DFT results

Compound & Space group & Case & Theory & Remark & Energy of substitution [eV] \\
\hline
HgSeTe$_4$Zn$_4$ & R3m & Al on the Hg site, sublattice concentration 1/4 & HSE & - & 0.21 \\
BaCa$_2$In$_2$Mg$_2$ & R$\bar{3}$m & Ge on the In site, sublattice concentration 1/8 & r²SCAN+SOC & - & -0.30 \\
NiSn$_3$Sr & I4mm & K on the Sr site, sublattice concentration 1/5 & r²SCAN+SOC & doubtful: it includes the strain energy of another functional's geometry & 1.29 \\
L12 NbRu$_3$ & Pm$\bar{3}$m & Re on the Nb site, sublattice concentration 1/8 & AM05 & doubtful: it includes the strain energy of another functional's geometry & 0.33 \\
gamma-Ge3N4 & Fd-3m & W substituting for Ge (6-fold site), 1 in 24 & r²SCAN & - & 1.32 \\
As$_4$BrKO$_6$ & P6/mmm & Sn on the As site, sublattice concentration 1/12 & HSE & doubtful: it includes the strain energy of another functional's geometry & 0.57 \\
ilmenite nickel titanate & - & Rh on the Ti site, sublattice concentration 1/8 & HSE & not the ground state; doubtful: it includes the strain energy of another functional's geometry & 7.99 \\
CuPdTe$_4$ & P2/m & Se on the Te site (next to 1 Cu and 2 Pd), sublattice concentration 1/32 & DFT-LDA & doubtful: it includes the strain energy of another functional's geometry & 0.24 \\
CoNi2Al4 & R-3m & Fe substituting for Ni, 1 in 8 & r²SCAN & - & 1.67 \\
A15 triniobium aluminide & - & Co on the Nb site, sublattice concentration 1/24 & PET-OMat-S (machine-learned potential) & - & 0.23 \\
Sr5Bi3 & P63/mcm & Ca substituting for Sr (3-fold site), 1 in 20 & HSE & - & 0.16 \\
Cu2InGaO4 & Imm2 & S substituting for O (site 4 of 4), 1 in 16 & r²SCAN+rVV10 & doubtful: it includes the strain energy of another functional's geometry & 2.74 \\
blue gold (AuIn$_2$) & - & Mn on the Au site, sublattice concentration 1/8 & HSE & doubtful: it includes the strain energy of another functional's geometry & 4.31 \\
Al$_6$CuRu$_5$ & C2/m & Si on the Al site (next to 6 Al, 2 Cu and 6 Ru), sublattice concentration 1/12 & r²SCAN-L & doubtful: it includes the strain energy of another functional's geometry & -0.07 \\
InPd$_4$Sc$_2$Y & R$\bar{3}$m & Hf on the Y site, sublattice concentration 1/4 & HSE & - & 0.16 \\
GaS$_2$SbTe & Cc & Se on the Te site, sublattice concentration 1/6 & HSE & doubtful: it includes the strain energy of another functional's geometry & -0.42 \\
TiPd2 & I4/mmm & Au substituting for Pd, 1 in 18 & r²SCAN & - & -0.01 \\
Ge$_3$Sn & I$\bar{4}$2d & Ga on the Sn site, sublattice concentration 1/8 & vdW-DF-C09 & doubtful: it includes the strain energy of another functional's geometry & 0.02 \\
L12 Cu$_3$Pt & - & Re on the Cu site, sublattice concentration 1/24 & r²SCAN & - & 1.33 \\
AlIn$_3$P$_2$Sb$_2$ & Pm & Sn on the In site (site 3 of 3), sublattice concentration 1/12 & SevenNet-0+D3(BJ) (machine-learned potential) & - & 0.20 \\
M-type GdTaO4 & C2/c & V substituting for Ta, 1 in 4 & r²SCAN & doubtful: it includes the strain energy of another functional's geometry & 1.99 \\
brownmillerite-type dicalcium aluminate & - & Ga on the Al site (6-fold site), sublattice concentration 1/8 & HSE & doubtful: it includes the strain energy of another functional's geometry & 3.08 \\
Sc2GeSb2Te7 & P-3m1 & As substituting for Te (next to 3 Sc), 1 in 21 & rVV10 & doubtful & 1.14 \\
chalcopyrite zinc tin phosphide & I$\bar{4}$2d & Ag on the Sn site, sublattice concentration 1/8 & rev-vdW-DF2 & doubtful: it includes the strain energy of another functional's geometry & 2.13 \\